Simulation summary

A Ga atom (bonded to 4 O at 1.81 to 1.87 Å) in amorphous InGaZnO₄ generated with a cooling rate of 270 K/ps (non-defective cell, melt-quench realization 1) was studied in LAK on r2SCAN geometries (remark: such values missed their lab check; a learned potential made the glass), where its quadrupole coupling C_Q of ⁷¹Ga equals -8.0 MHz.